* hafnium orthosilicate (space group P-3m1): PBE+U electron effective mass 1.02 mₑ
* BaCaNb2O6 (space group P4/mmm): PBE (remark: doubtful) mean density of states in a window of roughly ±0.2 eV centred on EF 0.248 states/eV per atom
* CuAu-I Al0.5Ga0.5As, +1.5% (110) biaxial strain: HSE06 calculated minimum direct energy gap 1.491 eV
* Ruddlesden–Popper Sr2FeO3F, -0.5% (001) biaxial strain: MACE-MPA-0 (machine-learned potential) E_strain 0.413 meV atom⁻¹, avg. in-plane stress (+ = tension) -0.913 GPa
* ordered Ge0.625Si0.375 (space group P3m1): PET-OMat-S (machine-learned potential) mean atomic volume 22.4 Å³/atom
* ordered ZnSe0.2Te0.8 (space group Imm2): r2SCAN mean atomic volume 27.3 Å³/atom
* Sc5In2N7 (space group I4/mmm), ε_biax = +2% in the (110) plane, all other strains zero: MACE-MPA-0 (machine-learned potential) E_strain 11.99 meV atom⁻¹, avg. in-plane stress (+ = tension) 7.600 GPa
* LaBiAl2O6 (space group P-3m1): HSE06 calculated bandgap 3.36 eV